a stack of amorphous SiO2 between TaN(001) electrodes with 4.0 more O per nm² (interface 1) was studied in HSE (remark: one small model of the interface; this method failed its lab check), where its oxide conduction band minimum relative to the Fermi level equals 3.34 eV.

a stack of orthorhombic Hf0.5Zr0.5O2 between W(001) electrodes (interface 1) was studied in r²SCAN (remark: one small model of the interface; the same calculation in HSE06 failed its lab check), where its oxide conduction band minimum relative to the Fermi level equals 0.76 eV.

Within LAK, a MIM capacitor stack with an amorphous ZrO2 dielectric, TiN(001) electrodes and 5.2 added O atoms per nm² (interface 2) (remark: one small model of the interface; the same calculation in HSE06 failed its lab check) is found to have an oxide conduction band minimum relative to the Fermi level of 1.61 eV.

Within HSE, a stack of monoclinic HfO2(010) between TiN(001) electrodes with 3.7 more O per nm² (interface 1) (remark: one small model of the interface; this method failed its lab check) is found to have an oxide conduction band minimum relative to the Fermi level of 1.96 eV.

Within HSE, a W(110)/a-Al2O3/W(110) stack (interface 1) (remark: one small model of the interface; this method failed its lab check) is found to have an oxide conduction band minimum relative to the Fermi level of 1.47 eV.

a stack of amorphous HfO2 between W(110) electrodes (interface 1) was studied in GGA-PBEsol (remark: one small model of the interface; the same calculation in HSE06 failed its lab check), where its oxide conduction band minimum relative to the Fermi level equals 1.01 eV.

Within r²SCAN, a stack of amorphous Al2O3 between Mo(110) electrodes with 6.2 more O per nm² (interface 2) (remark: one small model of the interface; the same calculation in HSE06 failed its lab check) is found to have an oxide conduction band minimum relative to the Fermi level of 1.40 eV.

Within GGA-PBEsol, a stack of amorphous Al2O3 between TaN(001) electrodes (interface 2) (remark: one small model of the interface; the same calculation in HSE06 failed its lab check) is found to have an oxide conduction band minimum relative to the Fermi level of 0.30 eV.

a stack of orthorhombic Hf0.5Zr0.5O2 between TiN(111) electrodes with 5.6 more O per nm² (interface 2) was studied in LAK (remark: one small model of the interface; the same calculation in HSE06 failed its lab check), where its oxide conduction band minimum relative to the Fermi level equals 0.74 eV.